Computed values

| crystal | space group | theory | net magnetic moment μ [μB per atom] |
|---|---|---|---|
| SrLaPd2H4 | #123 | r2SCAN | 0.0 |
| CsRbPd2Te4 | #166 | r2SCAN+rVV10 | 0.0 |
| Zr6MoTe2 | #189 | PBEsol | 0.0 |
| Li2AlCl5 | #2 | r2SCAN+rVV10 | 0.0 |
| Cs2CuHCl6 | C2/m | r2SCAN+rVV10 | 0.0 |
| BiPO4 | #88 | r2SCAN | 0.0 |
| LuCuTe2 | #156 | r2SCAN+rVV10 | 0.0 |
| CuC4N3 | #9 | r2SCAN | 0.0 |
| MgPdF6 | #148 | PBEsol | 0.0 |
| La2SnSbTe2 | #115 | r2SCAN+rVV10 | 0.0 |
| KAlP2O7 | #14 | r2SCAN+rVV10 | 0.0 |
| K2NaAlF6 | #225 | r2SCAN+rVV10 | 0.0 |
| La4O4Se3 | #38 | r2SCAN | 0.0 |
| LiCdInS2 | #156 | r2SCAN | 0.0 |
| NaCa3SnSb | #31 | r2SCAN | 0.0 |
| Au2O3 | #43 | r2SCAN+rVV10 | 0.0 |
| SrSbSeIF | #129 | r2SCAN+rVV10 | 0.0 |
| LiCuZn2 | P4/mmm | r2SCAN | 0.0 |
| La2TcH6 | #225 | r2SCAN | 0.0 |
| Y3Sc6Tl2PbC3 | #12 | r2SCAN | 0.0 |
| Na2BaSbH | #123 | r2SCAN+rVV10 | 0.0 |
| RbIO3 | #160 | r2SCAN+rVV10 | 0.0 |
| silver subfluoride (Ag2F) | #164 | r2SCAN | 0.0 |
| LaRu2Al2B | #123 | r2SCAN+rVV10 | 0.0 |
| Na2CuNbS4 | #111 | r2SCAN | 0.0 |
| Li2ZnO2 | #137 | r2SCAN | 0.0 |
| Pb2(BO3)Br | P321 | r2SCAN+rVV10 | 0.0 |
| ZrV2O7 | #148 | r2SCAN | 0.0 |
| Y3AlC3 | #51 | r2SCAN+rVV10 | 0.0 |
| YIrH3 | #221 | PBEsol | 0.0 |
| CsRb3AgSb | #63 | r2SCAN | 0.0 |
| CsCdP | #194 | HSE06 | 0.0 |